We ran MACE-MPA-0 (machine-learned potential) on Be2Pb2PAs3 in C2 and found that its elastic Debye temperature is 242.1 K.

When NbPd$_{2}$ in Immm (ε$_{biax}$ = -3% in the (100) plane, all other strains zero) is calculated with OFR2, the density of states within about 0.2 eV of the Fermi level is 0.575 states/eV per atom, the mean Fermi velocity is 5.598 10⁵ m/s, the energy relative to the unstrained cell is 50.19 meV/atom and the mean in-plane stress, positive in tension is -18.56 GPa.

We ran r2SCAN meta-GGA on Ba$_{2}$PbSiSe$_{6}$ in C2 and found that its mean electron mass is 0.28 m_e.

We ran r2SCAN meta-GGA on W$_{3}$RuN$_{4}$ in P3m1 and found that its calculated band gap is 0.00 eV.

We ran GGA-PBEsol on AgCuSc$_{2}$Se$_{4}$ in I$\bar{4}$2m (remark: without LO-TO splitting) and found that its top optical phonon is 272 cm-1.

When HfMoNi$_{2}$Ge$_{4}$ in P4mm is calculated with r2SCAN meta-GGA, the spin polarisation near the Fermi level is -39.19 % and the largest spin moment on one atom is 0.380 μB.

When Cu$_{2}$AuIn in P4/mmm is calculated with MACE-MPA-0 (machine-learned potential), the elastic constant C44 is 46.08 GPa, the Poisson's ratio (Hill average) is 0.372, the longitudinal speed of sound in a polycrystal is 3.636 km/s, the transverse speed of sound in a polycrystal is 1.642 km/s and the elastic Debye temperature is 219.4 K.

When Li$_{3}$Ag$_{2}$AuAt$_{6}$ in P31m is calculated with r2SCAN meta-GGA, the hole mass (harmonic mean over directions) is 0.394 m_e and the energy of mixing from LiAgAt2 and LiAuAt2 in the P3m1 structure is 2.310 meV/atom.

When CdSnAs$_{2}$ in P$\bar{4}$m2 is calculated with r2SCAN meta-GGA, the bulk modulus is 56 GPa.

When CsAuZnTeSe in C2/m is calculated with BEEF-vdW, the energy of formation is -0.71 eV/atom.

We ran r2SCAN+SOC on TiMoSb in I4mm and found that its density of states within about 0.2 eV of the Fermi level is 0.894 states/eV per atom and its mean Fermi velocity is 3.759 10⁵ m/s.

When Sr2ZrSnO6 in Pm is calculated with SevenNet-0 (machine-learned potential), the volume is 19.0 Å³/atom.